Simulation summary

r²SCAN+U gives Ba4Fe6O13 (I-43m) a magnetic moment per atom of 0.00 Bohr magnetons per atom.
r²SCAN+U predicts that Fe2(AsO4)(PO4) (C2) has an energy change from FM to the most stable non-FM ordering of -12 meV per magnetic atom.
r²SCAN+D4 gives La2Rh2CdH5 (P4/mbm) a ΔE_f of -0.52 eV atom⁻¹.
DFT (PBE) predicts that Ti7Rh2B10 (Cmmm) has a mass per unit volume of 5.72 g/cm³, an E_hull (compound itself excluded from the hull) of 8 meV/atom, a cohesive energy per atom of 6.83 eV atom⁻¹ and a Fermi-level density of states of 0.35 per eV per atom.
r²SCAN+rVV10 predicts that ScHfBr4F2 (Cmmm) has a mean atomic volume of 24.6 Å³ per atom.
r2SCAN meta-GGA gives RbBiClF6 (P-1) a ΔE_f of -2.13 eV atom⁻¹.
PBE0 gives ordered CsMg0.5Cd0.5H3 (P-3m1) a calculated min. direct gap of 3.69 eV and a mass per unit volume of 3.55 g/cm³.
r2SCAN meta-GGA gives Sr3Co(CN)3 (P63/m) a calculated E_gap of 1.24 eV.
r2SCAN meta-GGA gives BaYb2As2 (P-3m1) a mean atomic volume of 32.2 Å³ per atom.
r²SCAN+rVV10 predicts that Tl2ZnBr4 (P42/mcm) has an E_hull (compound itself excluded from the hull) of 30 meV/atom.
r²SCAN+U gives K2CrReO6 (P63mc) a mean atomic volume of 13.1 Å³ per atom.
DFT (PBE) predicts that ReOsIr (Pnma) has a ΔE_f of -0.18 eV atom⁻¹.
r2SCAN meta-GGA gives NaCuHfS3 (Cmcm) a ΔE_f of -1.41 eV atom⁻¹.
r²SCAN+rVV10 predicts that InGaSe2 (R3m) has a mass per unit volume of 5.30 g/cm³, an E_hull (compound itself excluded from the hull) of 28 meV/atom and a cohesive energy per atom of 3.41 eV atom⁻¹.
r2SCAN meta-GGA predicts that Cs6AuO2Br (P-6m2) has a magnetic moment per atom of 0.00 Bohr magnetons per atom.
r2SCAN meta-GGA predicts that Sr2NiRuO6 (I4/m) (remark: the magnetic order is undecided) has a maximum local moment m_max of 1.55 μB, a spontaneous magnetization of 0.39 T, an abs(P(E_F)) of 100 % and an energy change from FM to the most stable non-FM ordering of 8 meV per magnetic atom.
r²SCAN+rVV10 predicts that ArAs2 (P-3m1) has a mean atomic volume of 29.9 Å³ per atom.
r²SCAN+rVV10 predicts that RbPdAuCl4 (P21/m) has a magnetic moment per atom of 0.00 Bohr magnetons per atom.
r2SCAN meta-GGA predicts that Ta3Co3B2P (P-62m) has a maximum local moment m_max of 0.88 μB, a spontaneous magnetization of 0.00 T, an abs(P(E_F)) of 0.0 % and an energy change from FM to the most stable non-FM ordering of -18 meV per magnetic atom.
r2SCAN meta-GGA gives SrBe2N2 (I4/mcm) (no spin) a ΔE_f of -1.22 eV atom⁻¹.
r2SCAN meta-GGA predicts that SrMn4Al8 (I4/mmm) has a ΔE_f of -0.26 eV atom⁻¹.
r2SCAN meta-GGA predicts that KCo4S4 (I4/m) has a ΔE_f of -0.56 eV atom⁻¹.
r²SCAN+rVV10 gives TlHg3O2F3 (Cm) a calculated E_gap of 1.84 eV.
r2SCAN meta-GGA gives ScNbMoO7 (R3) a mean atomic volume of 20.7 Å³ per atom.
r2SCAN meta-GGA gives NaBiHgF6 (P3) a bulk modulus B_0 of 86 GPa.
r2SCAN meta-GGA gives Bi2CdTiO6 (R3) a ΔE_f of -1.89 eV atom⁻¹.
DFT (PBE) gives La3Cu2AuBi4 (I-42d) a mean atomic volume of 26.9 Å³ per atom.
r2SCAN meta-GGA gives K2Bi2MnTe5 (Cm) a mean atomic volume of 35.6 Å³ per atom.
r2SCAN meta-GGA predicts that Ba3SrCuO5 (Cmcm) has a mass per unit volume of 5.74 g/cm³, an E_hull (compound itself excluded from the hull) of 41 meV/atom and a cohesive energy per atom of 5.02 eV atom⁻¹.
r²SCAN+U gives AlV2O4 (I41/amd) a maximum local moment m_max of 1.83 μB, a spontaneous magnetization of 0.00 T, an abs(P(E_F)) of 0.0 % and an energy change from FM to the most stable non-FM ordering of -204 meV per magnetic atom.
DFT (PBE) predicts that CaCu5-type YNi5 has a magnetic moment per atom of 0.26 Bohr magnetons per atom.
r2SCAN meta-GGA predicts that Ta2CrB2 (P4/mbm) has a magnetic moment per atom of 0.00 Bohr magnetons per atom.